Calculated properties

formula  case  theory  remark  transition level above valence band of amorphous HfO2 (+2/-1) [eV]
O vacancy with added N near the amorphous HfO₂/amorphous SiO₂ interface  1.2 Å into the a-HfO₂ from interface 1  HISS  one site in one model; includes a wider rearrangement of the stack; the same calculation in HSE06 missed its lab check  2.70